[r2SCAN+rVV10] amorphous HfO2 with 6.7 OH per 100 Å² of surface, reaction O-[C6H12BO2]* + HfCl4 → O-HfCl3* + [C6H12BO2]Cl at a full inhibitor layer of pinacolborane (bound by HBpin + H* → BC6H12O2* + H2; 3.3 per nm²), 1.19 nm² cell (remark: a surface atom is drawn up, over an unknown barrier; an unconfirmed saddle; includes a rearrangement of the surface; one patch of a glass that a learned potential made; other bonds change too): Bader charge on the reacting O atom in the transition state = -1.31 e, Bader charge on the reacting B atom in the transition state = 2.33 e, Bader charge on the reacting Hf atom in the transition state = 2.60 e, Bader charge on the reacting Cl atom in the transition state = -0.73 e
[r2SCAN+rVV10] (2×1)-reconstructed Si0.5Ge0.5(100) with each dimer atom capped by one H, reaction MoOCl4 → MoCl4* + O*, 1.22 nm² cell (remark: not checked against measurements; one random arrangement of the alloy; other bonds change too): reaction energy from the separated reactants to the adsorbed products, with the surface annealed = -1.55 eV
[HSE06-D3(BJ)//r2SCAN+rVV10] amorphous SiO2 with 4.1 OH per 100 Å² of surface, reaction [C4H12NSi]* + Mo(MeCp)(CO)2(NO) → [C4H12NSi]Mo(MeCp)(CO)(NO)* + CO (Mo(MeCp)(CO)2(NO) = dicarbonyl(methylcyclopentadienyl)(nitrosyl)molybdenum) at a full inhibitor layer of bis(dimethylamino)dimethylsilane (bound by SiMe2(NMe2)2 + H* → SiC4H12N* + C2H7N; 2.1 per nm²), less one molecule per cell,, 1.45 nm² cell (remark: not checked against measurements; one patch of a glass that a learned potential made; the reference layer relaxed to a lower form; the slab has a lower form): energy change of reaction from isolated reactants to adsorbed products = 0.94 eV, E(separated products) − E(separated reactants) = 0.94 eV
[optB88-vdW//r2SCAN+rVV10] θ-TaN(0001) slab with a complete layer of NH sitting where the next N atoms would be, MoCl5 adsorbed, 0.89 nm² cell (remark: not checked against measurements; crowded by its periodic images; includes a change of the surface's moments; its electronic state is in doubt; the adsorbed molecule is an ion): adsorption energy for molecular (undissociated) adsorption, negative if favorable = -1.69 eV
[transition-state theory on rev-vdW-DF2//r2SCAN+rVV10] amorphous InGaZnO4 with 6.9 OH per 100 Å² of surface, reaction O-H* + Ru(EtCp)2 → O-Ru(EtCp)* + EtCpH (Ru(EtCp)2 = bis(ethylcyclopentadienyl)ruthenium) at a full inhibitor layer of aniline (bound by aniline + OH* → C6H6N* + H2O; 4.3 per nm²), 1.16 nm² cell, gas at 10 Pa (remark: not checked against measurements; a higher saddle may lie on the way; one patch of a glass that a learned potential made; the slab has a lower form; with estimated vibrations): Arrhenius parameter E_a for the rate constant from the adsorbed state at 250 °C = 3.90 eV, log k (base 10, k in s⁻¹) for the surface reaction from the adsorbed state at 250 °C = -24.9, log10 of the reverse rate constant in s⁻¹ at 250 °C = 13.0, decadic logarithm of the reaction probability per incident molecule at 250 °C = -37.7
[transition-state theory on r2SCAN+rVV10] clean Cu(111), reaction TiI4 → TiI3* + I* at a full inhibitor layer of aniline (bound by aniline → C6H6N* + ½ H2; 5.4 per nm²), 1.48 nm² cell, gas at 10 Pa (remark: not checked against measurements; from a constrained structure, not a true saddle; its electronic state is in doubt; the final products' energy is unknown; with estimated vibrations): lg(r_net / s⁻¹) per site, competing pathways excluded, T = 250 °C = -36.4, lg(r_net / s⁻¹) per site, competing pathways excluded, T = 400 °C = -28.4, lg(r_net / s⁻¹) per site, competing pathways excluded, T = 550 °C = -23.3
[r2SCAN+rVV10] amorphous Al2O3 with a surface F density of 7.2 nm⁻², reaction F* + HfCl4 → Cl* + HfFCl3 at a full inhibitor layer of aniline (bound by aniline → aniline*; 0.9 per nm²), 1.11 nm² cell (remark: not checked against measurements; in the adsorbed product the ligand only bridges to the surface; one patch of a glass that a learned potential made; the slab has a lower form): energy change of reaction from isolated reactants to adsorbed products = -1.42 eV
[transition-state theory on rev-vdW-DF2//r2SCAN+rVV10] amorphous MoO3 with 4.1 OH per nm² (a model of molybdenum's native oxide), reaction Ru(cymene)(chd) → Ru(cymene)* + chd (Ru(cymene)(chd) = (1,3-cyclohexadiene)(p-cymene)ruthenium), 1.46 nm² cell, gas at 10 Pa (remark: this method missed its lab check on sticking probabilities; a lower path may exist; an upper limit; from a constrained structure, not a true saddle; its electronic state is in doubt; one patch of a glass that a learned potential made; with estimated vibrations): Arrhenius parameter E_a for the rate constant from the adsorbed state at 250 °C = 1.69 eV, log k (base 10, k in s⁻¹) for the surface reaction from the adsorbed state at 250 °C = -3.7, decadic logarithm of the reaction probability per incident molecule at 250 °C = -8.8
[r2SCAN+rVV10] bare TiC(100), reaction Mo(CO)6 → Mo(CO)5* + CO*, 1.21 nm² cell (remark: this method missed its lab check on barriers; the saddle may be that of another motion): activation barrier from the adsorbed state = 0.65 eV, E_TS relative to the separated reactants = -0.87 eV
[transition-state theory on r2SCAN+rVV10] pristine TiN(100), reaction [C6H6N]* + Mo(cht)(CO)3 → [C6H6N]Mo(cht)(CO)2* + CO (Mo(cht)(CO)3 = tricarbonyl(cycloheptatriene)molybdenum) at a full inhibitor layer of aniline (bound by aniline → C6H6N* + ½ H2; 4.5 per nm²), less one molecule per cell,, 1.78 nm² cell, gas at 10 Pa (remark: not checked against measurements; a spectator ligand has slipped on or left its metal; its electronic state is in doubt; with estimated vibrations): log10 of the forward prefactor in s⁻¹ at 250 °C, with the adsorbed state as the initial state = 10.8
[transition-state theory on rev-vdW-DF2//r2SCAN+rVV10] clean Ru(0001), reaction C7H15F3NSi* → CH2* + C6H13F3NSi* at a full inhibitor layer of (dimethylamino)dimethyl(3,3,3-trifluoropropyl)silane (bound by SiMe2(C2H4CF3)(NMe2) → SiC7H15NF3* + ½ H2; 1.9 per nm²), 1.57 nm² cell (remark: r2SCAN+rVV10 missed its lab check on layers' densities and losses; with estimated vibrations): Arrhenius activation energy of the forward reaction at 250 °C = 0.17 eV, log10(k_f/s⁻¹) at 250 °C = 11.0, log₁₀ of the forward reaction rate per surface site (s⁻¹) at 250 °C, back reaction ignored = 11.0
[transition-state theory on rev-vdW-DF2//r2SCAN+rVV10] bare W(110), reaction Hf(MeCp)2Me(OMe) → Hf(MeCp)2(OMe)* + Me* (Hf(MeCp)2Me(OMe) = methoxo(methyl)bis(methylcyclopentadienyl)hafnium) at a full inhibitor layer of butanethiol (bound by BuSH → C4H9S* + ½ H2; 6.1 per nm²), less one molecule per cell,, 1.48 nm² cell, gas at 10 Pa (remark: not checked against measurements; from a constrained structure, not a true saddle; the final products' energy is unknown; the reference layer relaxed to a lower form; with estimated vibrations): lg(r_net / s⁻¹) per site, competing pathways excluded, T = 150 °C = -68.2, lg(r_net / s⁻¹) per site, competing pathways excluded, T = 250 °C = -56.2, lg(r_net / s⁻¹) per site, competing pathways excluded, T = 350 °C = -48.0
[optB88-vdW//r2SCAN+rVV10] a-Si3N4 surface bearing 4.3 NH2 groups and 4.3 NH groups per nm², tetrakis(dimethylamido)hafnium adsorbed on a full inhibitor layer of benzoic acid (bound by PhCOOH + NH2* → C7H5O2* + NH3; 4.3 per nm²), less one molecule per cell,, 1.16 nm² cell (remark: not checked against measurements; one patch of a glass that a learned potential made; the slab has a lower form): adsorption energy for molecular (undissociated) adsorption, negative if favorable = -1.00 eV
[transition-state theory on r2SCAN+rVV10] wurtzite-structure (B4) CoO(0001) with 5.7 bridging OH per nm², standing in for the native oxide of cobalt, tetrakis(dimethylamido)hafnium adsorbed on a full inhibitor layer of butylphosphonic acid (bound by BuPO3H2 → PC4H10O3* + H*; 2.8 per nm²), 1.40 nm² cell, gas at 10 Pa (remark: not checked against measurements; with estimated vibrations): log10 of the equilibrium site occupancy (fraction of sites) by the intact molecule at 250 °C, neglecting reactions = -6.7
[transition-state theory on r2SCAN+rVV10] clean Mo(110), AlCl3 adsorbed on a full inhibitor layer of butanethiol (bound by BuSH → C4H9S* + ½ H2; 5.9 per nm²), 1.54 nm² cell (remark: not checked against measurements; with estimated vibrations): activation energy of non-dissociative desorption at 250 °C (Arrhenius) = 0.41 eV, log10 of the attempt frequency for molecular desorption in s⁻¹ at 250 °C = 16.1, log10 of the molecular desorption rate constant in s⁻¹ at 150 °C = 11.2, log10 of the molecular desorption rate constant in s⁻¹ at 250 °C = 12.1, log10 of the molecular desorption rate constant in s⁻¹ at 350 °C = 12.7
[r2SCAN+rVV10] bare Ir(111), MoCl5 adsorbed on a full inhibitor layer of aniline (bound by aniline → aniline*; 1.3 per nm²), less one molecule per cell,, 1.59 nm² cell (remark: not checked against measurements): adsorption energy for molecular (undissociated) adsorption, negative if favorable = -4.37 eV
[optB88-vdW//r2SCAN+rVV10] bare NiAl(110), reaction HfCp(NMe2)3 → Hf(NMe2)3* + C5H5* (HfCp(NMe2)3 = (cyclopentadienyl)tris(dimethylamido)hafnium), 0.92 nm² cell (remark: r2SCAN+rVV10 missed its lab check on barriers; a lower path may exist; crowded by its periodic images): activation barrier from the adsorbed state = 2.01 eV, E_TS relative to the separated reactants = 0.55 eV
[HSE06-D3(BJ)//r2SCAN+rVV10] NH2/H-terminated Si(100)-(2×1) (one of each per dimer, all NH2 on the same side of the dimer row), reaction N-H* + Hf(NMe2)4 → N-Hf(NMe2)3* + HNMe2 (Hf(NMe2)4 = tetrakis(dimethylamido)hafnium) at a full inhibitor layer of butanethiol (bound by BuSH + NH2* → C4H9S* + NH3; 3.4 per nm²), less one molecule per cell,, 1.18 nm² cell (remark: not checked against measurements; an unconfirmed saddle): E_TS relative to the separated reactants = 0.07 eV, activation barrier from the adsorbed state = 0.94 eV
[transition-state theory on rev-vdW-DF2//r2SCAN+rVV10 (no better than guessing on published processes)] pristine Co(0001) compared to a-SiO2 with a surface OH density of 4.1 per nm², initial uptake of bis(cyclopentadienyl)ruthenium with no inhibitor, precursor at 10 Pa (remark: this method missed its lab check on sticking probabilities; first steps on ideal surfaces, not a film's selectivity; one patch of a glass that a learned potential made; the slab has a lower form; this approach missed its lab check on selectivity; uptake on Co(0001) may be too high): log10(R_Co(0001)/R_SiO2) for uptake at 150 °C = 18.1, log10(R_Co(0001)/R_SiO2) for uptake at 250 °C = 14.6, log10(R_Co(0001)/R_SiO2) for uptake at 350 °C = 12.2
[optB88-vdW//r2SCAN+rVV10] hydroxylated rutile SnO2(110) carrying 4.7 terminal OH per nm² and 4.7 bridging OH per nm², bis(ethylcyclopentadienyl)ruthenium adsorbed, 1.29 nm² cell (remark: not checked against measurements; an electron probably moves on adsorption; sensitive to the slab's thickness): adsorption energy for molecular (undissociated) adsorption, negative if favorable = -1.18 eV
[transition-state theory on ωB97M-V//r2SCAN+rVV10] native oxide of tungsten, modeled as amorphous WO3 with 4.1 OH per nm², reaction [C4H9O3P]H* + MoO2Cl2 → [C4H9O3P]MoO2Cl* + HCl at a full inhibitor layer of butylphosphonic acid (bound by BuPO3H2 + OH* → PC4H10O3* + H2O; 1.4 per nm²), less one molecule per cell,, 1.46 nm² cell, gas at 10 Pa (remark: not checked against measurements; a lower path may exist; from a constrained structure, not a true saddle; one patch of a glass that a learned potential made; the products lie above the transition state; with estimated vibrations): Arrhenius parameter E_a for the rate constant from the adsorbed state at 400 °C = 0.58 eV, log k (base 10, k in s⁻¹) for the surface reaction from the adsorbed state at 400 °C = 8.9, decadic logarithm of the reaction probability per incident molecule at 400 °C = -4.1
[transition-state theory on optB88-vdW//r2SCAN+rVV10] clean Pt(111), tetrakis(dimethylamido)hafnium adsorbed on a full inhibitor layer of butylphosphonic acid (bound by BuPO3H2 → PC4H10O3* + ½ H2; 4.8 per nm²), 1.67 nm² cell, gas at 10 Pa (remark: not checked against measurements; with estimated vibrations): log10 of the equilibrium site occupancy (fraction of sites) by the intact molecule at 250 °C, neglecting reactions = -5.4
[optB88-vdW//r2SCAN+rVV10] disordered RuO2 layer on Ru(0001), with 3.8 OH per nm² (a model of ruthenium's native oxide), reaction Ru(EtCp)2 → C14H17Ru* + H* (by C-H scission; Ru(EtCp)2 = bis(ethylcyclopentadienyl)ruthenium) at a full inhibitor layer of bis(dimethylamino)dimethylsilane (bound by SiMe2(NMe2)2 + H* → SiC4H12N* + C2H7N; 1.9 per nm²), 1.57 nm² cell (remark: not checked against measurements; its electronic state is in doubt; one patch of a glass that a learned potential made): energy change of reaction from isolated reactants to adsorbed products = 1.88 eV
[ωB97M-V//r2SCAN+rVV10] hydroxylated monoclinic ZrO2 (-111) surface with a bridging OH density of 4.5 nm⁻², reaction Mo(cht)(CO)3 → Mo(cht)(CO)2* + CO (Mo(cht)(CO)3 = tricarbonyl(cycloheptatriene)molybdenum), 1.33 nm² cell (remark: r2SCAN+rVV10 missed its lab check on barriers; the saddle may be that of another motion): E_TS relative to the separated reactants = 0.78 eV